| Compound | Symmetry | System | Functional | Average nearest-neighbor distance [Å] | Shortest center-to-vertex distance in the O coordination polyhedron [Å] | Maximum distance from O to its first-shell neighbors [Å] |
|---|---|---|---|---|---|---|
| SrCaRu2O6 | Imm2 | +2% uniaxial strain along [100], other dimensions held | PBEsol | 2.062 | 1.965 | 1.999 |